Simulation summary

At the r²SCAN+rVV10 level, In2LiCsBr8 in R32, #155 shows a m_e* of 0.50 m_e.
At the r²SCAN+U+rVV10 level, NpCrCl6 in C2/m, #12 shows a m_e* of 0.44 m_e.
At the DFT-r2SCAN level, Nb3Ba7O15 in P1, #1 shows a m_e* of 9.90 m_e.
At the r²SCAN+rVV10 level, RbCsS2 in Pnma, #62 shows a m_e* of 0.67 m_e.
At the r²SCAN+rVV10 level, Ba2SiS4 in Pnma, #62 shows a m_e* of 0.76 m_e.
At the r²SCAN+rVV10 level, C15H12CoN6O3 in P-1, #2 shows a m_e* of 21.00 m_e.
At the r²SCAN+U level, Mn3SnO8 in P2 shows a m_e* of 1.60 m_e.
At the r²SCAN+rVV10 level, C9H8MnO8 in P-1, #2 shows a m_e* of 18.00 m_e.
According to DFT-r2SCAN, Zr3Dy4O12 in P-1, #2 has a m_e* of 1.80 m_e.
At the r²SCAN+rVV10 level, C6H20Br2N2O2 in P-1, #2 shows a m_e* of 0.95 m_e.
At the r²SCAN+U+rVV10 level, VYKCl6 in P-31c, #163 shows a m_e* of 5.70 m_e.
According to r²SCAN+rVV10, Bi2Rb3SbTe6 in C2/m, #12 has a m_e* of 0.18 m_e.